First-principles data

Task: estimate the r2SCAN+rVV10 result for MnPtTe2S (space group P-3m1, #164).
Answer: calculated density 7.60 g cm⁻³, E_hull (compound itself excluded from the hull) 38 meV atom⁻¹, atomisation energy per atom 4.19 eV per atom and density of states at the Fermi energy 0.23 per eV per atom

Task: estimate the PBE result for CsCoF4 (space group P4/mmm, #123).
Answer: calculated density 4.28 g cm⁻³, E_hull (compound itself excluded from the hull) 23 meV atom⁻¹ and atomisation energy per atom 3.91 eV per atom

Task: estimate the r2SCAN result for NaUAsO6 (space group P312, #149).
Answer: calculated density 5.91 g cm⁻³, E_hull (compound itself excluded from the hull) 210 meV atom⁻¹ and atomisation energy per atom 5.14 eV per atom

In the lab, MoTe2 (P63/mmc) shows a density of 7.7 g/cm³ (hexagonal, 298 K).
Q: What does r2SCAN+D4 give for hexagonal molybdenum ditelluride?
A: The calculated density is 7.51 g cm⁻³ and the E_hull (compound itself excluded from the hull) is -80 meV atom⁻¹.

Q: What does r2SCAN give for LiCd2 (space group I4/mmm, #139)?
A: The calculated density is 6.78 g cm⁻³, the E_hull (compound itself excluded from the hull) is 13 meV atom⁻¹ and the density of states at the Fermi energy is 0.27 per eV per atom.

Q: What does r2SCAN give for FeP2O7 (space group P2_1, #4)?
A: The calculated density is 3.11 g cm⁻³ and the atomisation energy per atom is 5.13 eV per atom.

Task: estimate the r2SCAN+U result for rubidium tetrafluoroferrate(III) (space group Pbcn, #60).
Answer: calculated density 3.91 g cm⁻³

Q: What does r2SCAN give for AgV3S6 (space group P-1, #2)?
A: The calculated density is 3.82 g cm⁻³, the E_hull (compound itself excluded from the hull) is 17 meV atom⁻¹, the atomisation energy per atom is 4.40 eV per atom and the density of states at the Fermi energy is 0.08 per eV per atom.

Q: What does r2SCAN+rVV10 give for InSn2I4Cl (space group Fmm2, #42)?
A: The calculated density is 5.23 g cm⁻³, the E_hull (compound itself excluded from the hull) is 39 meV atom⁻¹ and the atomisation energy per atom is 2.71 eV per atom.

Task: estimate the r2SCAN result for Y2CoGe2 (space group C2/m).
Answer: calculated density 6.40 g cm⁻³, E_hull (compound itself excluded from the hull) 16 meV atom⁻¹, atomisation energy per atom 4.92 eV per atom and density of states at the Fermi energy 0.54 per eV per atom

Q: What does PBE give for NpRu (space group Pm-3m, #221)?
A: The calculated density is 14.68 g cm⁻³, the E_hull (compound itself excluded from the hull) is 79 meV atom⁻¹, the atomisation energy per atom is 5.95 eV per atom and the density of states at the Fermi energy is 1.59 per eV per atom.

Q: What does r2SCAN give for Na3NiO3 (space group P-1, #2)?
A: The calculated density is 3.10 g cm⁻³ and the atomisation energy per atom is 3.72 eV per atom.